First-principles data

Q: What does r2SCAN give for a Ga atom (bonded to 5 O; 3.15 Å from the defect) at an O vacancy holding two H (charge +2; as one H on metal and a hydroxyl; the missing O was bonded to 3 Ga; nearest metals Ga at 1.6 Å, Ga at 2.6 Å, Ga at 3.0 Å, Ga at 3.3 Å and Ga at 3.3 Å) in Ga-Zn-O in the amorphous phase (Ga:Zn at. ratio 5:1) (remark: not checked against measurements; a learned potential made the glass; without the cell's charged background, about 0.2 eV higher per unit of positive charge; with the core hole its sign may differ)?
A: The initial-state Ga 1s core-level shift (CLS) from the mean Ga binding energy in the defect-free film is 0.49 eV and the initial-state ΔBE(Ga 1s) vs. the same atom without the defect is 0.29 eV.

Q: What does r2SCAN give for a Ga atom (bonded to 5 O; 3.30 Å from the defect) at an O vacancy holding two H (charge 0; as two H on metals; the missing O was bonded to 3 Ga; nearest metals Ga at 1.8 Å, Ga at 1.9 Å, Ga at 2.0 Å, Ga at 2.8 Å and Ga at 3.2 Å) in a-Ga2O3 (remark: not checked against measurements; a learned potential made the glass; with the core hole its sign may differ)?
A: The initial-state Ga 1s core-level shift (CLS) from the mean Ga binding energy in the defect-free film is -0.08 eV and the initial-state ΔBE(Ga 1s) vs. the same atom without the defect is 0.07 eV.